Calculations on Co1 Ru3 Si5 W1 (P4mm) with HISS yield a theoretical band gap of 0.00 eV. With r2SCAN+SOC, we obtain for the (100) surface of ZrNi5B2 (Immm) (5.1 Å film) a work function of 4.46 eV. Calculations on neutral antisite gold on the zinc sublattice (AuZn) in Au1 Y2 Zn1 (Fm-3m) (32-atom supercell) with SG4 yield a density of states within about 0.4 eV of the Fermi level of 0.750 states/eV per atom. With PET-OMat-S+D3(BJ) (machine-learned potential), we obtain for a neutral vacancy on the selenium sublattice (VSe) (site 1 of 3) in Cd5 S4 Se3 Zn2 (R3m) (pure-element reservoirs, 42-atom supercell) a formation energy of 2.17 eV. Calculations on Mo5 W7 (100) (C2/m) (20.0 Å thick film) with GGA-PBEsol yield a work function of 4.72 eV. Calculations on Pt3 S3 Se2 Te1 (Cm) with rev-vdW-DF2 yield a density of states within about 0.4 eV of the Fermi level of 0.255 states/eV per atom and an energy of mixing from Pt3TeS5 and Pt3TeSe5 in the Cm structure of -2.528 meV/atom. Calculations on Ga1 In4 Sc5 (101) (P4/mmm) (9.4 Å thick film) with LDA (remark: doubtful) yield a density of states within about 0.2 eV of the Fermi level of 1.058 states/eV per atom. With r²SCAN, we obtain for Cu3Co2Pt4 (C2/m) a formation energy of -0.13 eV/atom.